formula; space group; system; measured; functional; remark; result
ordered Cd0.4Zn0.6Te; I-4m2, tetragonal; -; -; bond-order (force field); -; "shear modulus (Hill average) 19.57 GPa; Young's modulus (Hill average) 51.43 GPa; elastic constant C11 65.42 GPa; elastic constant C12 31.29 GPa; elastic constant C13 39.26 GPa; elastic constant C33 64.95 GPa"
Ti2MoRu; Fm-3m, cubic; -; -; WC; -; formation energy -0.41 eV/atom
Ag2NaInI4; P2/m, monoclinic; -; -; PET-MAD-S 1.6 (machine-learned potential); without LO-TO splitting; highest zone-center phonon 122 cm-1
WCuAl4; I4/mmm, tetragonal; -; -; DFT-PBEsol; -; bulk modulus 116 GPa
Hf3MoC4; Pmmm; -; -; LAK; -; calculated band gap 0.00 eV
Sc2In2AlN5; R-3m, rhombohedral; -; -; DFT-PBEsol; -; elastic Debye temperature 648.6 K
RhPt2Mg3; P4/mmm, tetragonal; -; -; DFT-r2SCAN; -; density of states within about 0.2 eV of the Fermi level 0.245 states/eV per atom
KPS2; P-3m1, trigonal; -; -; DFT-r2SCAN; -; calculated smallest direct gap 1.594 eV
ordered Ta0.5Nb0.5Pt; C2/m, monoclinic; -; -; r2SCAN+rVV10; doubtful: it includes the strain energy of another functional's geometry; formation energy -0.67 eV/atom
Ba2Cu3; R-3m; -; -; BEEF-vdW; -; density of states within about 0.2 eV of the Fermi level 0.539 states/eV per atom
Sc2InBN4; R3m; -; -; DFT-PBEsol; doubtful; "mean electronic relative permittivity 11.45; long-wavelength refractive index (mean over directions) 3.384"
PdIn; R-3m; -; -; DFT-PBEsol; -; density of states within about 0.4 eV of the Fermi level 0.352 states/eV per atom
Sr2Ca2SbBiO; I4mm, tetragonal; -2% strain applied along the [001] axis; -; DFT-PBEsol; -; calculated band gap 0.68 eV
TiSi4C5; R3m, rhombohedral; -; -; DFT-r2SCAN; doubtful; lattice thermal conductivity along the c axis at 300 K 40.77 W/(m K)
Mg2Al2S3Te2; P-3m1, trigonal; -; -; r2SCAN+D3(BJ); without LO-TO splitting; highest zone-center phonon 574 cm-1
ZnAlPS; R3m; +1% biaxial strain in the (10-10) plane; -; DFT-HSE06; -; calculated band gap 2.92 eV
La2InSi; P4/mmm, tetragonal; -; -; v2-sregTM; -; calculated band gap 0.00 eV
Zr2MoAg; P4/mmm, tetragonal; -; -; MS-PBEl; -; "density of states within about 0.2 eV of the Fermi level 0.832 states/eV per atom; mean Fermi velocity 3.892 10⁵ m/s"
Mg2Zn3S2SeTe2; Cm, monoclinic; -; -; PET-OMat-S (machine-learned potential); -; bulk modulus 48 GPa
Li2LaAlO4; I-42m, tetragonal; -; -; DFT-HSE06; -; calculated smallest direct gap 6.728 eV
RuCuIr2; Fm-3m; -; -; DFT-PBEsol; -; "density of states within about 0.2 eV of the Fermi level 1.435 states/eV per atom; mean Fermi velocity 2.098 10⁵ m/s; spin polarisation near the Fermi level -3.68 %; largest spin moment on one atom 0.926 μB"
W4GaGeC2; P-6m2, hexagonal; -; -; DFT-HSE06; -; calculated band gap 0.00 eV
Sr8RuIr3; Pm-3m, cubic; +1% strain applied along the [111] axis; -; SevenNet-0 (machine-learned potential); -; "energy relative to the unstrained cell 0.152 meV/atom; uniaxial stress, positive in tension 0.148 GPa"
cubic perovskite BaFeO3; -; under biaxial strain of +1.2% in the (111) plane; -; PET-OMat-S (machine-learned potential); without LO-TO splitting; highest zone-center phonon 415 cm-1
Na2ZnSiTe4; I-4, tetragonal; -; -; PET-OMAD-S (machine-learned potential); -; formation energy -0.45 eV/atom
sphalerite zinc telluride; -; +1.5% [110]/[001] shear strain; unstrained ZnTe (sphalerite, F-43m): band gap = 2.2 eV; LDA (VWN); -; calculated band gap 0.94 eV
ZrPd3Au2; Cmmm; -; -; RPA@PBEsol; doubtful: it includes the strain energy of another functional's geometry; formation energy -0.59 eV/atom
BaHfAs2O8; C2/m, monoclinic; P = 4 GPa; -; HSE06+BSE; -; "binding energy of the lowest direct exciton 0.935 eV; energy of the lowest bright exciton 5.140 eV; refractive index at 589 nm with excitons 1.883"
HfAg; Pmma, orthorhombic; -; -; PET-OMAD-S (machine-learned potential); -; formation energy 0.02 eV/atom
Ca3YLu2Ni6; Cmmm, orthorhombic; keeping the Ca3YLu2Rh6 lattice; -; r2SCAN+rVV10; -; density of states within about 0.4 eV of the Fermi level 0.586 states/eV per atom
beryllium peroxide; Pa-3, cubic; -; -; N12; -; volume 6.4 Å³/atom
MgY2Cu; Cmmm, orthorhombic; -; -; DFT-r2SCAN; -; volume 24.4 Å³/atom